At the RS-DDH level, cubic NaBaP (F4̄3m, no. 216) shows a strong-absorption edge at α = 10 × 10⁴ cm⁻¹ of 2.775 eV, an optical reflectivity at a wavelength of 589 nm of 21.13 %, a real part of the complex refractive index at 589 nm of 2.701, a k (589 nm) of 0.000, a real part of the complex refractive index at 193 nm of 1.393 and a k (193 nm) of 1.484.

At the evGW@r2SCAN level, CI4 (I-42m) shows a strong-absorption edge at α = 10 × 10⁴ cm⁻¹ of 4.575 eV, an optical reflectivity at a wavelength of 589 nm of 11.46 %, a real part of the complex refractive index at 589 nm of 2.023, a k (589 nm) of 0.000, a real part of the complex refractive index at 193 nm of 2.345 and a k (193 nm) of 0.315.